Computed values

According to HSE, an O atom (bonded to 1 Si at 1.62 Å and 2 Hf at 2.13 to 2.32 Å; 2.4 Å from the defect's centre; 1.0 Å into the amorphous HfO2 from the interface) at an O vacancy (charge 0; 2.7 Å into the amorphous HfO2 from the interface) in a stack of amorphous HfO2 on amorphous SiO2 (remark: one small model of the interface) has a ground-state IAO charge of O of -0.86 e.